Calculated properties

Calculations on tetragonal AuBaIn5 [P4/mmm] with r2SCAN yield an Im ε_inter at ħω = 3 eV of 9.2 and an Im ε_inter at ħω = 5 eV of 3.7.

Calculations on orthorhombic Rh7Ru5 [Cmmm] with r2SCAN yield an Im ε_inter at ħω = 3 eV of 19 and an Im ε_inter at ħω = 5 eV of 4.0.

With r2SCAN, we obtain for Hf2NbCo [P4/mmm] an Im ε_inter at ħω = 3 eV of 16 and an Im ε_inter at ħω = 5 eV of 11.

With r2SCAN+rVV10, we obtain for orthorhombic Cs2GeNaSb2 [Ibam] an Im ε_inter at ħω = 0.5 eV of 0.15, an Im ε_inter at ħω = 0.75 eV of 0.11, an Im ε_inter at ħω = 1 eV of 0.65, an Im ε_inter at ħω = 1.25 eV of 2.2, an Im ε_inter at ħω = 1.5 eV of 9.5 and an Im ε_inter at ħω = 2 eV of 7.3.

Calculations on cubic CaCuGaY [F-43m] with r2SCAN yield an Im ε_inter at ħω = 0.5 eV of 38, an Im ε_inter at ħω = 0.75 eV of 30, an Im ε_inter at ħω = 1 eV of 23, an Im ε_inter at ħω = 1.25 eV of 13, an Im ε_inter at ħω = 1.5 eV of 8.1 and an Im ε_inter at ħω = 2 eV of 13.

With r2SCAN, we obtain for Y2Ir2Cu [C2/c] an Im ε_inter at ħω = 0.5 eV of 60, an Im ε_inter at ħω = 0.75 eV of 36, an Im ε_inter at ħω = 1 eV of 32, an Im ε_inter at ħω = 1.25 eV of 29, an Im ε_inter at ħω = 1.5 eV of 24 and an Im ε_inter at ħω = 2 eV of 20.

With r2SCAN, we obtain for rhombohedral CoNiSi4 [R-3m] an Im ε_inter at ħω = 0.5 eV of 15, an Im ε_inter at ħω = 0.75 eV of 26, an Im ε_inter at ħω = 1 eV of 8.2, an Im ε_inter at ħω = 1.25 eV of 5.7, an Im ε_inter at ħω = 1.5 eV of 5.5 and an Im ε_inter at ħω = 2 eV of 6.7.

Calculations on tetragonal CaRh2V [P4/mmm] with r2SCAN yield an Im ε_inter at ħω = 0.5 eV of 56, an Im ε_inter at ħω = 0.75 eV of 41, an Im ε_inter at ħω = 1 eV of 32, an Im ε_inter at ħω = 1.25 eV of 29, an Im ε_inter at ħω = 1.5 eV of 24 and an Im ε_inter at ħω = 2 eV of 29.

With r2SCAN, we obtain for tetragonal Nb3Si2 [P4/mbm] an Im ε_inter at ħω = 3 eV of 16 and an Im ε_inter at ħω = 5 eV of 10.

Calculations on orthorhombic Hf2PdSi2 [Immm] with r2SCAN yield an Im ε_inter at ħω = 0.5 eV of 24, an Im ε_inter at ħω = 0.75 eV of 32, an Im ε_inter at ħω = 1 eV of 25, an Im ε_inter at ħω = 1.25 eV of 22, an Im ε_inter at ħω = 1.5 eV of 16 and an Im ε_inter at ħω = 2 eV of 15.

With r2SCAN, we obtain for HfAgAu2 [Fm-3m] an Im ε_inter at ħω = 3 eV of 7.0 and an Im ε_inter at ħω = 5 eV of 10.

Calculations on monoclinic HfN4NbSc2 [P2/m] with r2SCAN yield an Im ε_inter at ħω = 3 eV of 2.7 and an Im ε_inter at ħω = 5 eV of 4.8.

Calculations on orthorhombic AgGeLa4O [Cmcm] with r2SCAN yield an Im ε_inter at ħω = 0.5 eV of 51, an Im ε_inter at ħω = 0.75 eV of 36, an Im ε_inter at ħω = 1 eV of 26, an Im ε_inter at ħω = 1.25 eV of 23, an Im ε_inter at ħω = 1.5 eV of 24 and an Im ε_inter at ħω = 2 eV of 12.

With r2SCAN, we obtain for hexagonal Ge4HfNi6 [P-6m2] an Im ε_inter at ħω = 3 eV of 16 and an Im ε_inter at ħω = 5 eV of 11.

With r2SCAN, we obtain for monoclinic Ge4Rh2Sc3 [C2/m] an Im ε_inter at ħω = 3 eV of 13 and an Im ε_inter at ħω = 5 eV of 10.

With r2SCAN, we obtain for tetragonal Ag4ScY [P4/mmm] an Im ε_inter at ħω = 0.5 eV of 15, an Im ε_inter at ħω = 0.75 eV of 13, an Im ε_inter at ħω = 1 eV of 16, an Im ε_inter at ħω = 1.25 eV of 21, an Im ε_inter at ħω = 1.5 eV of 17 and an Im ε_inter at ħω = 2 eV of 18.